First-principles data

crystal & space group & case & method & result \\
\hline
Y2O2(O2) & P-3m1, no. 164 & - & DFT (r2SCAN) & density 4.91 g/cm^3; energy above the lowest-energy combination of other phases 125 meV/atom; E_coh 6.37 eV atom⁻¹ \\
(01-13) Y3Cu2Ga surface & P-3m1, no. 164 & - & DFT (r2SCAN) & vacuum work function 3.30 eV \\
Mn2FeAl3 & P4/mmm, no. 123 & - & DFT (r2SCAN) & total magnetic moment per atom 0.50 μB/atom \\
(111) ZrSnO4 surface & P2/c, no. 13 & - & DFT (r2SCAN) & ionization potential 7.20 eV \\
(411) V-phase Ti4Ni4Si7 surface & - & spin-unpolarized & DFT (r2SCAN) & surface energy σ 2.12 J/m2 \\
Er3Ni2Ga4 & C2/m, no. 12 & - & DFT (r2SCAN) & elastic shear modulus 53 GPa; tensile modulus 135 GPa \\
(113) YCu2Sn2 surface & P4/nmm, no. 129 & - & DFT (r2SCAN) & vacuum work function 4.34 eV \\
Dy3AlS6 & Cmc21, no. 36 & - & HSE06+D3 & V/N 21.6 Å³ per atom \\
Hf2(CN2)N2 & P-3m1, no. 164 & - & DD-RSH-CAM with spin-orbit coupling & calculated difference between the lowest direct and fundamental band gaps (E_dir − Eg) in DD-RSH-CAM 0.32 eV \\
(110) Ta2MnB2 surface & P4/mbm, no. 127 & - & r2SCAN+rVV10 & surface energy σ 3.77 J/m2 \\
ZrNi4P2 & P42/mnm, no. 136 & - & r2SCAN with the coupling to phonons & linear specific heat coefficient γel (r2SCAN, incl. any SOC correction) 20.67 mJ/(mol K²) \\
Na3WN3 & Cc, no. 9 & - & a fit to the RPA's screening (on r2SCAN's bands) & screening wave vector 1.21 Å⁻¹ \\